Task: estimate the SCC-DFTB (tight binding) result for Ag (0001) [R-3m] (21.3 Å film).
Answer: surface formation energy 1.08 J/m²
Experimentally, Ag (Fm-3m) has a mean surface energy of 1.1 J/m² (at the melting point).

Q: What does GGA-PBE give for P2-NaCoO2 (11-20) [P63/mmc] (7.3 Å film)?
A: The surface formation energy is 1.49 J/m².

Task: estimate the revPBE+D3(BJ) result for alpha-AlH3 (11-20) (4.5 Å film) (remark: doubtful: it includes the strain energy of another functional's geometry).
Answer: surface formation energy 0.81 J/m²

Task: estimate the r2SCAN+rVV10 result for Hf2ZrTi2N5 (010) [Imm2] (4.4 Å film) (remark: doubtful: it includes the strain energy of another functional's geometry).
Answer: surface formation energy 1.80 J/m²

Q: What does LDA give for NbMoAs2 (100) [Imm2] (10.0 Å film)?
A: The surface formation energy is 2.33 J/m².

Task: estimate the GGA-PBE result for hexagonal CdS (10-10) (14.5 Å film).
Answer: surface formation energy 0.32 J/m²

Q: What does GGA-PBEsol give for In2Au3Sb5 (11-20) [R3m] (6.7 Å film)?
A: The surface formation energy is 0.26 J/m².

Task: estimate the r²SCAN result for the (110) surface of Heusler TiFe2Sn [Fm-3m] (6.3 Å film) (remark: doubtful: it includes the strain energy of another functional's geometry).
Answer: surface formation energy 1.67 J/m²

Q: What does GGA-PBEsol give for the (010) surface of Sc2In2AlN5 [Imm2] (9.1 Å film)?
A: The surface formation energy is 1.00 J/m².

Task: estimate the EAM (force field) result for Co (001) [Fm-3m] (20.8 Å film).
Answer: surface formation energy 2.47 J/m²
As measured, Co (Fm-3m) has a mean surface energy of 1.95 J/m² (solid at melting point).

Q: What does GGA-PBEsol give for MoAg (010) [P21/m] (6.1 Å film)?
A: The surface formation energy is 2.15 J/m².

Q: What does GGA-PBE give for the (10-10) surface of ZrN [P63/mmc] (11.0 Å film) (remark: doubtful: it includes the strain energy of another functional's geometry)?
A: The surface formation energy is 2.05 J/m².

Task: estimate the MACE-MPA-0 (machine-learned potential) result for the (110) surface of VNiSi [F-43m] (3.8 Å film).
Answer: surface formation energy 1.82 J/m²

Q: What does PET-OMat-S (machine-learned potential) give for the (001) surface of WRuO4 [P-421m] (5.7 Å film)?
A: The surface formation energy is 1.80 J/m².

Task: estimate the LDA result for Cd2SSe (11-20) [R-3m] (4.0 Å film) (remark: doubtful: it includes the strain energy of another functional's geometry).
Answer: surface formation energy 0.62 J/m²

Q: What does optB88-vdW give for Ni3Cd2Sn2 (001) [C2/m] (4.9 Å film) (remark: doubtful: it includes the strain energy of another functional's geometry)?
A: The surface formation energy is 1.06 J/m².